| Crystal | Symmetry | Case | Functional | Remark | Result |
|---|---|---|---|---|---|
| WOF4* → WF4* + O* on W(110) | - | - | RPBE//rev-vdW-DF2 | this method puts whole depositions too far uphill | surface reaction energy ΔE, each adsorbate in its own cell -0.91 eV |
| Si-doped anatase TiO2 (1 Si replacing Ti per 16 f.u.) | - | at zero stress | r2SCAN+rVV10 | this method missed its lab check; these methods wrongly put other TiO2 phases below rutile | energy relative to rutile 5.7 meV per formula unit |
| RuAl(110) (clean surface) | - | Cl atom (in Cl4Mo; bonded to Mo, and to Al of the surface) of reacted MoCl5 (split into Cl4Mo (on Al and Ru) and Cl (on Al and Ru)), areal coverage of 1.00 per square nanometer | r2SCAN+rVV10 | other products may be lower | Cl–Mo bond length 2.49 Å; Cl(adsorbate)-Al(surface) bond distance 2.62 Å; height above the topmost non-hydrogen atom of the adsorbate-free surface 2.3 Å |
| w-AlN(0001) parallel-plate capacitor (IrAl(110) plates, shorted, V = 0) | - | 8 cation planes thick, CsCl-type IrAl strained to fit the film, abrupt single-domain model, polarized from bottom to top, with one N moved from the film's outermost layer into the electrode at the top interface, one per 83 Å², neutral cell, planes counted from the interface that the polarization points away from | r2SCAN+rVV10 | not checked against measurements; the electrode is strained by up to 5.8% | polar cation–anion off-centring along the film normal in cation layer 7 0.59 Å; polar cation–anion off-centring along the film normal in cation layer 8 0.64 Å |
| amorphous SiO2 with 4.1 OH/nm² | - | reaction O-H* + Si(OEt)4 → O-Si(OEt)3* + EtOH (first ligand exchange), 1.45 nm² simulation cell | r2SCAN+rVV10 | one patch of a glass that a learned potential made | zero-point vibrational contribution to the activation energy out of the adsorbed precursor state -0.09 eV; ZPE(TS) − ZPE(separated reactants) -0.08 eV; zero-point energy correction to the adsorption energy before reaction 0.01 eV; ZPE correction to the reaction energy, separated reactants → separated products -0.01 eV |
| aqueous-phase HF2⁻ attack cleaving the Ti–N linkage of the Ti(OH)3-NH2 cluster representing an oxidized titanium nitride surface | - | microsolvated by 3 extra waters, 1 mol/L etchant, metal binds the entering ligand first | LC-ωPBE-D3(BJ)/SMD//B3LYP-D4 | this method missed its lab check; includes the metal's uptake of water; the metal may hold too few waters | ΔG(separated reactants → reactant complex) at 25 °C 5.9 kJ/mol; Gibbs energy of activation Δ‡G for TS1 measured from the isolated reactants (formation of the Ti-F bond, 25 °C) 12.4 kJ/mol; free-energy difference at 25 °C (first intermediate, with the bond intact and a non-water entering group attached to the metal, minus separated reactants) -30.5 kJ/mol; free energy of the second transition state (formation of the Ti–F bond) relative to the isolated reactants at 25 °C -11.5 kJ/mol; second-intermediate free energy referenced to the free reactants (bond not yet broken, entering group other than water bonded to the metal, 25 °C) -56.0 kJ/mol; Gibbs free energy of TS3 (Ti-N bond cleavage) relative to the separated reactants at 25 °C -29.2 kJ/mol |
| LiNbO3 | R3c | LiNbO3-type structure, in shear on (0001) along [1-100], other stresses relaxed | RPBE | - | τ_true at shear strain γ = 12.2% 2.20 GPa; τ_true at shear strain γ = 14% 2.03 GPa |
| an O vacancy with added 2 H near the interface of amorphous SiO2 on amorphous InGaZnO4 (model 2) | - | 2.3 Å into the amorphous InGaZnO4 from interface 1 | DFT-HSE06 | one site in one model; the defect moves or rebonds away from this site; an unsure charge correction; a lower structure may be missing; the passivant doesn't stay bonded at the defect; its depth differs with its charge; not checked against measurements | E_b (positive = bound) vs. 2 isolated interstitial H atoms 5.0 Å into a-InGaZnO4, E_F at the VBM of a-InGaZnO4 0.27 eV; H binding energy, positive when bound, referenced to 2 separate H_i 5.0 Å into a-InGaZnO4, E_F at mid-gap of a-InGaZnO4 0.27 eV; binding energy (positive if bound) relative to 2 separate atoms of interstitial H 5.0 Å into the amorphous InGaZnO4, Fermi level at the CBM of amorphous InGaZnO4 0.27 eV |